Calculated properties

baddeleyite-type HfO2, Si substitutional on Hf paired with Li at an interstitial site by HSE -> association energy (positive = bound) for Si_Hf^0 + Li_i^1+ → (Si_Hf–Li_i)^1+ 1.09 eV